| Compound | Space group | Case | Functional | Remark | Result |
|---|---|---|---|---|---|
| ferroelectric LiNbO3 | R3c | K substituting for Nb, 12.5% K | LDA | - | total spin moment per cell 4 Bohr magnetons; maximum site-projected spin moment 0.690 Bohr magnetons |
| orthorhombic FeNiO4Sn | Imma, No. 74 | neutral nickel antisite on the tin site (Ni(Sn)), periodic cell with 28 atoms | r2SCAN | doubtful: the run may have ended in a false, metastable or unconverged electronic or spin state | total spin moment per cell 12 Bohr magnetons |
| tetragonal AgFeI4 | I-4, No. 82 | neutral vacancy on the iron sublattice (V(Fe)), periodic cell with 30 atoms | PBEsol | not the ground state | total spin moment per cell 19 Bohr magnetons; maximum site-projected spin moment 3.448 Bohr magnetons |
| Tl2MoO4 | C2 | V substituting for Mo, 1 in 4 | SCAN+rVV10 | - | total spin moment per cell 0.998 Bohr magnetons; maximum site-projected spin moment 0.350 Bohr magnetons |
| tetragonal AlBaFO4Sr2 | I4/mcm, No. 140 | aluminum-site zinc (Zn(Al)), sublattice concentration 1/4 | DD-r²SCANH | - | total spin moment per cell 1 Bohr magnetons; maximum site-projected spin moment 0.221 Bohr magnetons |
| Pt3Ni5 | Cmmm | neutral Pt vacancy (next to 10 Ni and 2 Pt), 32-atom cell | HSE06 | - | total spin moment per cell 25.36 Bohr magnetons; maximum site-projected spin moment 1.318 Bohr magnetons |
| SrTa2O6 | Pnma | Hf substituting for Sr, 1 in 4 | N12 | - | total spin moment per cell 0.003 Bohr magnetons; maximum site-projected spin moment 0.000 Bohr magnetons |
| monoclinic Ge3N8Si2Sn | C2/m, No. 12 | neutral vacancy on the germanium sublattice (V(Ge)) (4-fold site), periodic cell with 28 atoms | MGGAC | - | total spin moment per cell 4 Bohr magnetons; maximum site-projected spin moment 0.661 Bohr magnetons |